CaLa4Zn (P4/mmm) | r2SCAN | maximum spin moment within an atomic sphere: 0.09 μB